Formula & Symmetry & System & Method & Result \\
\hline
LaPt3Cu2 & P6/mmm & on the lattice of LaNi3Cu2 & DFT (r2SCAN) & average nearest-neighbor distance ⟨dNN⟩ 2.524 Å; average distance from the Pt site to its 8 nearest neighbors 2.485 Å \\
KNbSe2 & No. 194 & in the KNbS2 lattice & DFT (r2SCAN) & average nearest-neighbor distance ⟨dNN⟩ 2.685 Å; average distance from the Se site to its 3 nearest neighbors 2.574 Å \\
rutile-type RuO2 & - & [110], [001] shear strain component = +3.6% & DFT (r2SCAN) & average nearest-neighbor distance ⟨dNN⟩ 1.935 Å; distance from oxygen to the closest atom in its first coordination shell 1.934 Å; longest O–X distance (X = first-shell neighbor) 1.998 Å \\
NaTlCdSe2 & No. 12 & in the NaTlCdTe2 lattice & DFT-PBEsol & average nearest-neighbor distance ⟨dNN⟩ 2.848 Å; mean first-shell distance at the Se site 3.110 Å \\
InGaTe2 & I4/mcm & -1.5% uniaxial strain along [100], other dimensions held & DFT-PBEsol & average nearest-neighbor distance ⟨dNN⟩ 2.825 Å; distance from gallium to the closest atom in its first coordination shell 2.654 Å; longest Ga–X distance (X = first-shell neighbor) 2.654 Å \\
Ba3SrGa4Si4 & No. 187 & uniaxial strain ∥ [0001]: -2.25%, transverse dimensions constant & DFT-PBEsol & average nearest-neighbor distance ⟨dNN⟩ 2.754 Å \\
RuNi2Cu & No. 187 & (11-20)-plane biaxial strain: +1%, cell clamped out of plane & DFT (r2SCAN) & average nearest-neighbor distance ⟨dNN⟩ 2.532 Å; distance from ruthenium to the closest atom in its first coordination shell 2.535 Å; longest Ru–X distance (X = first-shell neighbor) 2.594 Å \\
SnGeSi6 & No. 25 & [010], [001] shear strain component = +4.5% & hybrid DFT (HSE06) & average nearest-neighbor distance ⟨dNN⟩ 2.384 Å; distance from germanium to the closest atom in its first coordination shell 2.392 Å; longest Ge–X distance (X = first-shell neighbor) 2.441 Å \\